We ran GW (G0W0@r2SCAN) on Cd$_2$Pb$_4$S$_3$Se$_3$ (No. 12) and found that its calculated smallest direct gap is 1.222 eV.
We ran N12 on BaLi$_2$Sb$_2$Sr (No. 164) and found that its lowest optical phonon at the zone centre (negative if imaginary) is 67.74 cm⁻¹.